Sr$_{3}$PbNiO$_{6}$ [R$\bar{3}$c] by r2SCAN+U -> ab-plane effective electron mass 0.50 mₑ, c-axis electron effective mass 0.33 mₑ
ZrBr$_{2}$ [R3m] by r2SCAN+rVV10 -> ab-plane effective electron mass 0.71 mₑ, c-axis electron effective mass 0.65 mₑ
trirutile CoTa$_{2}$O$_{6}$ by r2SCAN+U -> ab-plane effective electron mass 5.1 mₑ, c-axis electron effective mass 1.1 mₑ
RbScSnI$_{6}$ [P312] by r2SCAN+rVV10 -> ab-plane effective electron mass 20 mₑ, c-axis electron effective mass 15 mₑ